{"formula": "Ti4NbGe3", "sg": "I4/mcm", "xc": "r²SCAN", "density of states within about 0.4 eV of the Fermi level [states/eV per atom]": 0.777}